First-principles data

formula; symmetry; system; functional; lowest ω_opt(Γ) (< 0 if imaginary) [cm-1]
LuCuSbI; P3m1; -; PET-OMat-S+D3(BJ) (machine-learned potential); 25.95
C15 CaPd2; -; at 4.5 GPa; r2SCAN; 66.01